Calculated properties

HSE06 hybrid DFT predicts that missing O atom with 2 F atoms added, near the boundary of amorphous HfO2 on amorphous InGaZnO4 (5.7 angstroms inside the HfO2 (amorphous) from interface 1) (remark: one site in one model; a lower structure may be missing; not checked against measurements) has a binding energy against dissociation into 2 free F atoms (positive = bound), at EF = EV + Eg/2 of amorphous InGaZnO4 of 5.86 eV and a binding energy of 2 F relative to free atoms (positive = bound), with the Fermi level at the conduction band minimum of amorphous InGaZnO4 of 8.48 eV.

r2SCAN meta-GGA predicts that Cd migration by the vacancy mechanism in Rh in Fm-3m (on Rh's site, paired with a vacancy of Rh) (remark: this method missed its lab check on differences between solutes) has an activation energy for diffusion including vacancy formation, thermal equilibrium vacancies of 3.45 eV and an Ea for diffusion at constant cv of 1.60 eV.

rev-vdW-DF2 gives RuCl2(CO)2/RuAl(110) with mixed Al/Ru termination a sum of net atomic Bader charges over the adsorbate of -2.46 e, a ΔΦ (after minus before adsorption) at one adsorbate per 1.01 nm² of 0.32 eV and an ω_max of the adsorbate (harmonic) of 1493 1/cm.

RPBE//r2SCAN+rVV10 predicts that the reaction Zr-O-H* + ZrCl4 → Zr-O-ZrCl3* + HCl (next cycle's ligand exchange; following O-H* + ZrCl4 → O-ZrCl3* + HCl and then O-ZrCl3* + H2O → O-ZrCl2(OH)* + HCl and then O-ZrCl2(OH)* + H2O → O-ZrCl(OH)2* + HCl and then O-ZrCl(OH)2* + H2O → O-Zr(OH)3* + HCl; the grafted Zr is bonded to one O and one OH of the surface) on α-cristobalite SiO2(101) with 4.9 single silanols per nm² (1.63 nm² cell) (remark: not checked against measurements) has an E_ads before reaction (negative = bound) of -0.30 eV, a ΔE_rxn (separated reactants → separated products) of 0.19 eV, a final-state energy with the by-product desorbed, referenced to the isolated reactants (best site found) of -0.06 eV, a ΔE (separated reactants → adsorbed products, before desorption) of 0.41 eV and an energy of desorption of the volatile reaction product of -0.22 eV.

HISS gives N on O's site near the interface of amorphous HfO2 on amorphous In2O3 (0.6 Å into the amorphous In2O3 from interface 1) (remark: one site in one model; one charge is only metastable; the glass itself may hold the carrier; includes a wider rearrangement of the stack; the same calculation in HSE06 missed its lab check) a thermodynamic transition level ε(+2/+1) relative to the valence band maximum of amorphous In2O3 of 3.06 eV.

r2SCAN molecular dynamics predicts that one impact of a neutral 25 eV Ar atom on bare Ru(0001) (incident along the normal, on a line that passes 1.49 Å from Ru at the top and 1.54 Å from Ru at the top, slab at 0 K) (remark: one trajectory, not a mean) has an end-of-run kinetic energy of the non-escaping atoms at t = 360 fs of 3.32 eV, a final potential energy gain after 360 fs of 11.29 eV and a cumulative energy removed by heat-bath damping at the end of the run (t = 360 fs) of 7.49 eV.

HSE06 hybrid DFT predicts that a Si dopant on a Se site in orthorhombic Sb2Se3 in Pnma (Wyckoff position 4c, 3-fold coordinated by Sb, mean distance 2.87 Å, elemental reservoirs) (remark: not checked against measurements) has an E_form (EF at midgap) of 1.80 eV, a most stable charge state with the Fermi level at midgap of 2 e, an E_f(q = +4, EF = E_VBM) of -0.83 eV, an E_f(q = +2, EF = E_VBM) of 0.36 eV, an E_f(q = 0, EF = E_VBM) of 1.89 eV and an E_f(q = -2, EF = E_VBM) of 3.96 eV.

r2SCAN+rVV10 predicts that a shorted capacitor of tetragonal (P4mm) BaTiO3 (001) on SrO-ended SrRuO3(001) and under TiN(001) (17 cation planes thick, ending in TiO2, cubic perovskite SrRuO3 and rock-salt TiN strained to fit the film, abrupt single-domain model, polarized away from the top interface, planes counted from the interface that the polarization points away from) (remark: not checked against measurements; the top electrode is strained by up to 6.1%) has a Bader charge averaged over the cations in cation plane 13 of 2.29 e, a Bader charge averaged over the cations in cation plane 14 of 1.56 e, a Bader charge averaged over the cations in cation plane 15 of 2.29 e, a Bader charge averaged over the cations in cation plane 16 of 1.56 e and a Bader charge averaged over the cations in cation plane 17 of 2.28 e.